Within LDA, Hf3NbC2N2 (space group P4/mmm) is found to have a calculated bandgap energy of 0.00 eV.
TiRh3 (space group Pm-3m) (+1.5% uniaxial strain along [111]) was studied in r²SCAN, where its calculated bandgap energy equals 0.00 eV. Experimentally, unstrained TiRh3 (Pm-3m) has a band gap of 0 eV (a metal, no gap).
NiRu3 (space group C2/m) was studied in HSE12s, where its calculated bandgap energy equals 0.00 eV.
Within GW (G0W0 from HSE06), BeZn4Se2Te3 (space group Cm) (at a pressure of 3 GPa) is found to have a calculated bandgap energy of 2.87 eV.